Compound & Method & Remark & Length of the breaking Rh-C bond in the transition state [angstrom] & Modulus of the imaginary harmonic frequency of the transition structure on a rigid slab [cm⁻¹] & Bader charge on the adsorbate in the transition state (net) [e] & ZPE correction to the forward barrier [eV] \\
\hline
Rh(CF$_3$C(O)CC(CF$_3$)O)(CO)$_2$(a) → Rh(CO)$_2$(a) + CF$_3$C(O)CC(CF$_3$)O(a) on rhodium (111) & rev-vdW-DF2 & the barrier may be far too high, as the path may not begin at the reactant's lowest pose & 3.74 & 44 & -1.09 & 0.01 \\